Simulation summary

Compound	Symmetry	Case	Functional	Remark	Result
CsCl-type RhZn	-	no grain boundaries, completely diffuse surface scattering, orientation average	RPBE + a Boltzmann size-effect model	not checked against measurements; its bulk resistivity comes from a calculation that missed its lab check	295 K resistivity of a square nanowire, 5 nm × 5 nm cross-section 20.4 μΩ·cm; 295 K resistivity of a square nanowire, 10 nm × 10 nm cross-section 13.0 μΩ·cm; 295 K resistivity of a square nanowire, 20 nm × 20 nm cross-section 9.25 μΩ·cm; 295 K resistivity of a square nanowire, 50 nm × 50 nm cross-section 6.98 μΩ·cm
hcp Zn	P63/mmc	(11-20) top surface, current in that plane and perpendicular to [1-100], single crystal with fully diffuse surfaces	r2SCAN + a Boltzmann size-effect model	not checked against measurements	295 K resistivity of a square nanowire, 5 nm × 5 nm cross-section 20.7 μΩ·cm; 295 K resistivity of a square nanowire, 10 nm × 10 nm cross-section 14.3 μΩ·cm; 295 K resistivity of a square nanowire, 20 nm × 20 nm cross-section 10.9 μΩ·cm
NbRh$_3$	No. 221	(110)-oriented single crystal, current in the (110) plane at 90° to [001], completely diffuse boundary scattering at the surfaces	r2SCAN + a Boltzmann size-effect model	not checked against measurements; its bulk resistivity comes from a calculation that missed its lab check	295 K resistivity of a square nanowire, 5 nm × 5 nm cross-section 27.8 μΩ·cm; 295 K resistivity of a square nanowire, 10 nm × 10 nm cross-section 18.3 μΩ·cm; 295 K resistivity of a square nanowire, 20 nm × 20 nm cross-section 13.3 μΩ·cm
MgIn	P4/mmm	(101) top surface, current in that plane and perpendicular to [010], single crystal with fully diffuse surfaces	r2SCAN + a Boltzmann size-effect model	not checked against measurements; its bulk resistivity comes from a calculation that missed its lab check	295 K resistivity of a square nanowire, 5 nm × 5 nm cross-section 22.3 μΩ·cm; 295 K resistivity of a square nanowire, 10 nm × 10 nm cross-section 14.0 μΩ·cm; 295 K resistivity of a square nanowire, 20 nm × 20 nm cross-section 9.71 μΩ·cm
Mo	-	no grain boundaries, completely diffuse surface scattering, orientation average	RPBE + a Boltzmann size-effect model	not checked against measurements	295 K resistivity of a square nanowire, 5 nm × 5 nm cross-section 18.2 μΩ·cm; 295 K resistivity of a square nanowire, 10 nm × 10 nm cross-section 12.0 μΩ·cm; 295 K resistivity of a square nanowire, 20 nm × 20 nm cross-section 8.85 μΩ·cm; 295 K resistivity of a square nanowire, 50 nm × 50 nm cross-section 6.96 μΩ·cm
CaCu5-type LaCu$_5$	-	no grain boundaries, completely diffuse surface scattering, orientation average	RPBE + a Boltzmann size-effect model	not checked against measurements; its bulk resistivity comes from a calculation that missed its lab check	295 K resistivity of a square nanowire, 5 nm × 5 nm cross-section 53.5 μΩ·cm; 295 K resistivity of a square nanowire, 10 nm × 10 nm cross-section 40.5 μΩ·cm; 295 K resistivity of a square nanowire, 20 nm × 20 nm cross-section 34.0 μΩ·cm; 295 K resistivity of a square nanowire, 50 nm × 50 nm cross-section 30.3 μΩ·cm
Li$_2$AuGa	No. 216	(110)-oriented single crystal, current in the (110) plane at 90° to [1$\bar{1}$0], completely diffuse boundary scattering at the surfaces	r2SCAN + a Boltzmann size-effect model	not checked against measurements; its bulk resistivity comes from a calculation that missed its lab check	295 K resistivity of a square nanowire, 5 nm × 5 nm cross-section 27.1 μΩ·cm; 295 K resistivity of a square nanowire, 10 nm × 10 nm cross-section 17.7 μΩ·cm; 295 K resistivity of a square nanowire, 20 nm × 20 nm cross-section 12.9 μΩ·cm
CaAg$_2$Ge$_2$	No. 139	no grain boundaries, completely diffuse surface scattering, orientation average	RPBE + a Boltzmann size-effect model	not checked against measurements; its bulk resistivity comes from a calculation that missed its lab check	295 K resistivity of a square nanowire, 5 nm × 5 nm cross-section 48.8 μΩ·cm; 295 K resistivity of a square nanowire, 10 nm × 10 nm cross-section 31.6 μΩ·cm; 295 K resistivity of a square nanowire, 20 nm × 20 nm cross-section 22.9 μΩ·cm; 295 K resistivity of a square nanowire, 50 nm × 50 nm cross-section 17.8 μΩ·cm
half-Heusler MgCuSn	-	no grain boundaries, completely diffuse surface scattering, orientation average	r2SCAN + spin-orbit coupling + a Boltzmann size-effect model	not checked against measurements; its bulk resistivity comes from a calculation that missed its lab check	295 K resistivity of a square nanowire, 5 nm × 5 nm cross-section 27.2 μΩ·cm; 295 K resistivity of a square nanowire, 10 nm × 10 nm cross-section 16.6 μΩ·cm; 295 K resistivity of a square nanowire, 20 nm × 20 nm cross-section 11.2 μΩ·cm; 295 K resistivity of a square nanowire, 50 nm × 50 nm cross-section 8.00 μΩ·cm
RhSi	Pnma	(100) top surface, current in that plane and perpendicular to [010], single crystal with fully diffuse surfaces	r2SCAN + a Boltzmann size-effect model	not checked against measurements; its bulk resistivity comes from a calculation that missed its lab check	295 K resistivity of a square nanowire, 5 nm × 5 nm cross-section 119 μΩ·cm; 295 K resistivity of a square nanowire, 10 nm × 10 nm cross-section 93.1 μΩ·cm; 295 K resistivity of a square nanowire, 20 nm × 20 nm cross-section 80.4 μΩ·cm
B2 MgAg	-	(111)-oriented single crystal, current in the (111) plane at 90° to [10$\bar{1}$], completely diffuse boundary scattering at the surfaces	r2SCAN + a Boltzmann size-effect model	not checked against measurements; its bulk resistivity comes from a calculation that missed its lab check	295 K resistivity of a square nanowire, 5 nm × 5 nm cross-section 20.6 μΩ·cm; 295 K resistivity of a square nanowire, 10 nm × 10 nm cross-section 12.4 μΩ·cm; 295 K resistivity of a square nanowire, 20 nm × 20 nm cross-section 8.03 μΩ·cm
theta-CuGa$_2$	-	(101)-oriented single crystal, current in the (101) plane at 90° to [010], completely diffuse boundary scattering at the surfaces	r2SCAN + a Boltzmann size-effect model	not checked against measurements; its bulk resistivity comes from a calculation that missed its lab check	295 K resistivity of a square nanowire, 5 nm × 5 nm cross-section 33.9 μΩ·cm; 295 K resistivity of a square nanowire, 10 nm × 10 nm cross-section 21.2 μΩ·cm; 295 K resistivity of a square nanowire, 20 nm × 20 nm cross-section 14.8 μΩ·cm
β′-AgZn	Pm-3m	averaged over orientations, single crystal with fully diffuse surfaces	r2SCAN + a Boltzmann size-effect model	not checked against measurements; its bulk resistivity comes from a calculation that missed its lab check	295 K resistivity of a square nanowire, 5 nm × 5 nm cross-section 21.3 μΩ·cm; 295 K resistivity of a square nanowire, 10 nm × 10 nm cross-section 13.3 μΩ·cm; 295 K resistivity of a square nanowire, 20 nm × 20 nm cross-section 9.19 μΩ·cm; 295 K resistivity of a square nanowire, 50 nm × 50 nm cross-section 6.79 μΩ·cm
Li$_2$AgSn	No. 216	no grain boundaries, completely diffuse surface scattering, orientation average	PBEsol + a Boltzmann size-effect model	not checked against measurements; its bulk resistivity comes from a calculation that missed its lab check	295 K resistivity of a square nanowire, 5 nm × 5 nm cross-section 31.6 μΩ·cm; 295 K resistivity of a square nanowire, 10 nm × 10 nm cross-section 19.9 μΩ·cm; 295 K resistivity of a square nanowire, 20 nm × 20 nm cross-section 14.0 μΩ·cm; 295 K resistivity of a square nanowire, 50 nm × 50 nm cross-section 10.5 μΩ·cm
ScRuSi	Pnma	(100) top surface, current along [010], single crystal with fully diffuse surfaces	r2SCAN + a Boltzmann size-effect model	not checked against measurements; its bulk resistivity comes from a calculation that missed its lab check	295 K resistivity of a square nanowire, 5 nm × 5 nm cross-section 57.9 μΩ·cm; 295 K resistivity of a square nanowire, 10 nm × 10 nm cross-section 51.1 μΩ·cm; 295 K resistivity of a square nanowire, 20 nm × 20 nm cross-section 47.9 μΩ·cm
LaPt	No. 63	no grain boundaries, completely diffuse surface scattering, orientation average	r2SCAN + a Boltzmann size-effect model	not checked against measurements; its bulk resistivity comes from a calculation that missed its lab check	295 K resistivity of a square nanowire, 5 nm × 5 nm cross-section 43.3 μΩ·cm; 295 K resistivity of a square nanowire, 10 nm × 10 nm cross-section 31.0 μΩ·cm; 295 K resistivity of a square nanowire, 20 nm × 20 nm cross-section 24.9 μΩ·cm; 295 K resistivity of a square nanowire, 50 nm × 50 nm cross-section 21.5 μΩ·cm
theta-TaN	No. 187	no grain boundaries, completely diffuse surface scattering, orientation average	r2SCAN + a Boltzmann size-effect model	not checked against measurements; its bulk resistivity comes from a calculation that missed its lab check	295 K resistivity of a square nanowire, 5 nm × 5 nm cross-section 565 μΩ·cm; 295 K resistivity of a square nanowire, 10 nm × 10 nm cross-section 309 μΩ·cm; 295 K resistivity of a square nanowire, 20 nm × 20 nm cross-section 178 μΩ·cm; 295 K resistivity of a square nanowire, 50 nm × 50 nm cross-section 95.4 μΩ·cm
L12 ScRh$_3$	-	no grain boundaries, completely diffuse surface scattering, orientation average	r2SCAN + a Boltzmann size-effect model	not checked against measurements; its bulk resistivity comes from a calculation that missed its lab check	295 K resistivity of a square nanowire, 5 nm × 5 nm cross-section 29.5 μΩ·cm; 295 K resistivity of a square nanowire, 10 nm × 10 nm cross-section 21.8 μΩ·cm; 295 K resistivity of a square nanowire, 20 nm × 20 nm cross-section 17.8 μΩ·cm; 295 K resistivity of a square nanowire, 50 nm × 50 nm cross-section 15.5 μΩ·cm
Li$_2$AgIn	No. 216	(110) single crystal, transport along [1$\bar{1}$0], fully diffuse surface scattering (p = 0)	r2SCAN + a Boltzmann size-effect model	not checked against measurements; its bulk resistivity comes from a calculation that missed its lab check	295 K resistivity of a square nanowire, 5 nm × 5 nm cross-section 27.9 μΩ·cm; 295 K resistivity of a square nanowire, 10 nm × 10 nm cross-section 17.6 μΩ·cm; 295 K resistivity of a square nanowire, 20 nm × 20 nm cross-section 12.4 μΩ·cm
Ti$_5$Si$_3$	No. 193	(10$\bar{1}$0)-oriented single crystal, current in the (10$\bar{1}$0) plane at 90° to [0001], completely diffuse boundary scattering at the surfaces	r2SCAN + a Boltzmann size-effect model	not checked against measurements; its bulk resistivity comes from a calculation that missed its lab check	295 K resistivity of a square nanowire, 5 nm × 5 nm cross-section 111 μΩ·cm; 295 K resistivity of a square nanowire, 10 nm × 10 nm cross-section 84.9 μΩ·cm; 295 K resistivity of a square nanowire, 20 nm × 20 nm cross-section 72.2 μΩ·cm
Zr$_4$Al$_3$	No. 191	(10$\bar{1}$1)-oriented single crystal, current in the (10$\bar{1}$1) plane at 90° to [$\bar{1}$2$\bar{1}$0], completely diffuse boundary scattering at the surfaces	r2SCAN + a Boltzmann size-effect model	not checked against measurements; its bulk resistivity comes from a calculation that missed its lab check	295 K resistivity of a square nanowire, 5 nm × 5 nm cross-section 61.6 μΩ·cm; 295 K resistivity of a square nanowire, 10 nm × 10 nm cross-section 40.7 μΩ·cm; 295 K resistivity of a square nanowire, 20 nm × 20 nm cross-section 30.4 μΩ·cm
L12-ordered CuAu$_3$	-	(110)-oriented single crystal, current in the (110) plane at 90° to [001], completely diffuse boundary scattering at the surfaces	r2SCAN + a Boltzmann size-effect model	not checked against measurements; its bulk resistivity comes from a calculation that missed its lab check	295 K resistivity of a square nanowire, 5 nm × 5 nm cross-section 24.0 μΩ·cm; 295 K resistivity of a square nanowire, 10 nm × 10 nm cross-section 14.7 μΩ·cm; 295 K resistivity of a square nanowire, 20 nm × 20 nm cross-section 9.92 μΩ·cm
D022 Al$_3$V	-	D0_22 structure, (111) single crystal, transport along [1$\bar{1}$0], fully diffuse surface scattering (p = 0)	r2SCAN + a Boltzmann size-effect model	not checked against measurements; its bulk resistivity comes from a calculation that missed its lab check	295 K resistivity of a square nanowire, 5 nm × 5 nm cross-section 272 μΩ·cm; 295 K resistivity of a square nanowire, 10 nm × 10 nm cross-section 163 μΩ·cm; 295 K resistivity of a square nanowire, 20 nm × 20 nm cross-section 104 μΩ·cm
YPd	No. 63	(110) single crystal, transport along [001], fully diffuse surface scattering (p = 0)	r2SCAN + a Boltzmann size-effect model	not checked against measurements; its bulk resistivity comes from a calculation that missed its lab check	295 K resistivity of a square nanowire, 5 nm × 5 nm cross-section 24.0 μΩ·cm; 295 K resistivity of a square nanowire, 10 nm × 10 nm cross-section 17.3 μΩ·cm; 295 K resistivity of a square nanowire, 20 nm × 20 nm cross-section 13.9 μΩ·cm